Computed values

At the PBE+D3(BJ) level, SnNbS₃Se (P3m1, #156) shows a DOS near EF (about ±0.2 eV) of 0.521 states/eV per atom. According to PBE+D3(BJ), Sn₂S₂SeTe (P3m1, #156) has a DOS near EF (about ±0.2 eV) of 0.274 states/eV per atom. According to optB88-vdW, Co3Ge2 (P-6m2) (+1.5% uniaxial strain along [0001]) has a DOS near EF (about ±0.2 eV) of 0.931 states/eV per atom, a spin polarization P close to the Fermi level of -29.61 % and a largest local magnetic moment (spin contribution) of 0.722 μB. At the DFT-PBE level, NiFe (Pm-3m) shows a DOS near EF (about ±0.2 eV) of 1.573 states/eV per atom, a spin polarization P close to the Fermi level of -80.68 % and a largest local magnetic moment (spin contribution) of 2.791 μB. In experiments on Fe0.5Ni0.5 (alloy, Fm-3m), the ordered moment is 2.6 μB (for Fe, neutron diffraction and magnetometry). According to vdW-DF-cx, SnPtMgLi (F4̄3m, #216) has a DOS near EF (about ±0.2 eV) of 0.273 states/eV per atom, a ⟨vF⟩ of 9.682 10⁵ m/s, a Voigt–Reuss–Hill shear modulus of 42.33 GPa, a polycrystalline Young's modulus (Hill) of 109.5 GPa, a stiffness matrix element C11 of 114.7 GPa and a stiffness matrix element C12 of 74.96 GPa. At the DFT-PBEsol level, Ga3NAs2 (P3m1) shows a DOS near EF (about ±0.2 eV) of 0.100 states/eV per atom. At the DFT-PBE level, Ga₂Zn₃Pt₃ (Pm, #6) (same cell size and shape as Pt₃Hg₃Ga₂) shows a DOS near EF (about ±0.2 eV) of 0.395 states/eV per atom. At the DFT-PBE level, Al₂TiLaO₆ (R32, #155) (at a pressure of 8 GPa) shows a DOS near EF (about ±0.2 eV) of 0.278 states/eV per atom, a spin polarization P close to the Fermi level of 100 % and a largest local magnetic moment (spin contribution) of 0.920 μB. According to DFT (LDA), yttrium nickel borocarbide (I4/mmm, #139) (+3% equibiaxial strain in (110)) has a DOS near EF (about ±0.2 eV) of 0.490 states/eV per atom. At the DFT-PBE level, RhCo (R-3m) (+1.2% biaxial strain in the (11-20) plane) shows a DOS near EF (about ±0.2 eV) of 1.474 states/eV per atom, a ⟨vF⟩ of 3.427 10⁵ m/s, a spin polarization P close to the Fermi level of -36.11 %, a largest local magnetic moment (spin contribution) of 1.939 μB, a total energy per atom referenced to zero strain of 4.561 meV per atom and a direction-averaged in-plane stress σip (positive for tension) of 4.808 GPa. According to DFT (LDA), Co₂MoSi₆ (P3̄m1, #164) (at a pressure of 5 GPa) has a DOS near EF (about ±0.2 eV) of 0.375 states/eV per atom. According to WC, body-centered cubic rubidium (uniaxially strained by +1% along [001]) has a DOS near EF (about ±0.2 eV) of 0.886 states/eV per atom and a ⟨vF⟩ of 7.313 10⁵ m/s. According to DFT (LDA), Pb₃ScB₃ (R3m, #160) (same cell size and shape as ScGa₃B₃) has a DOS near EF (about ±0.2 eV) of 0.641 states/eV per atom. According to DFT-PBEsol, MnFe₄ (I4/mmm, #139) has a DOS near EF (about ±0.2 eV) of 1.023 states/eV per atom, a spin polarization P close to the Fermi level of 44.35 % and a largest local magnetic moment (spin contribution) of 2.215 μB. According to DFT-r2SCAN, TaNb2N3 (P-3m1) (at 2.5 GPa) has a DOS near EF (about ±0.2 eV) of 0.430 states/eV per atom. According to DFT-PBEsol, Ag2CuAl (Pmm2) (on the lattice of Ag2CuSn) has a DOS near EF (about ±0.2 eV) of 0.351 states/eV per atom. At the DFT-r2SCAN level, PtCo₃Si₄ (R3, #146) shows a DOS near EF (about ±0.2 eV) of 0.419 states/eV per atom. At the DFT-PBEsol level, RuZrCa₂O₆ (I4/m, #87) (at a pressure of 1.5 GPa) shows a DOS near EF (about ±0.2 eV) of 0.271 states/eV per atom, a spin polarization P close to the Fermi level of -96.60 % and a largest local magnetic moment (spin contribution) of 1.387 μB. At the DFT-PBEsol level, FeB-type titanium monoboride (+6.75% [001]/[010] shear strain) shows a DOS near EF (about ±0.2 eV) of 0.522 states/eV per atom, a total energy per atom referenced to zero strain of 30.26 meV per atom and a τ of 13.72 GPa. At the DFT-r2SCAN level, a sheet of MoReS4 shows a DOS near EF (about ±0.2 eV) of 0.526 states/eV per atom. According to DFT-r2SCAN, MnSr₂O₃ (Immm, #71) has a DOS near EF (about ±0.2 eV) of 0.100 states/eV per atom, a spin polarization P close to the Fermi level of 4.05 % and a largest local magnetic moment (spin contribution) of 3.471 μB. According to DFT-PBE, a nanosheet of TaHf₂Se₆ has a DOS near EF (about ±0.2 eV) of 0.325 states/eV per atom. At the DFT (LDA) level, ReHfSe₄ (P2/m, #10) shows a DOS near EF (about ±0.2 eV) of 0.532 states/eV per atom. According to vdW-DF2, cuprostibite (dicopper antimonide) (uniaxial strain ∥ [110]: -1.5%, transverse dimensions constant) has a DOS near EF (about ±0.2 eV) of 0.371 states/eV per atom. At the LAK level, NbTaC₂ (P6̄m2, #187) shows a DOS near EF (about ±0.2 eV) of 0.406 states/eV per atom and a ⟨vF⟩ of 6.482 10⁵ m/s. According to DFT-PBEsol, In2BP2As (P3m1) has a DOS near EF (about ±0.2 eV) of 0.084 states/eV per atom, a Voigt–Reuss–Hill shear modulus of 24.37 GPa, a polycrystalline Young's modulus (Hill) of 65.71 GPa, a stiffness matrix element C11 of 88.62 GPa, a stiffness matrix element C12 of 61.03 GPa and a stiffness matrix element C13 of 47.26 GPa. According to WC, InCu₂Co (P4mm, #99) has a DOS near EF (about ±0.2 eV) of 0.696 states/eV per atom, a ⟨vF⟩ of 3.394 10⁵ m/s, a spin polarization P close to the Fermi level of -22.01 % and a largest local magnetic moment (spin contribution) of 0.596 μB. According to DFT-PBEsol, Ni8CO (P4/mmm) (spins alternating (100) planes) has a DOS near EF (about ±0.2 eV) of 1.341 states/eV per atom, a spin polarization P close to the Fermi level of -41.39 %, a largest local magnetic moment (spin contribution) of 0.643 μB and an energy with respect to the ferromagnetically initialized state of 0.00 meV per Ni atom. According to DFT-PBE, a nanosheet of Ni₂PClBr₂ has a DOS near EF (about ±0.2 eV) of 0.366 states/eV per atom, a spin polarization P close to the Fermi level of 1.64 % and a largest local magnetic moment (spin contribution) of 0.804 μB. According to DFT-PBE, RuNbN2 (P3m1) has a DOS near EF (about ±0.2 eV) of 0.420 states/eV per atom. At the DFT-PBE level, Hf4CN3 (Cmmm) (on the lattice of Ti4CN3) shows a DOS near EF (about ±0.2 eV) of 0.206 states/eV per atom. According to DFT-r2SCAN, Zn₂PBr (R3̄m, #166) has a DOS near EF (about ±0.2 eV) of 0.141 states/eV per atom.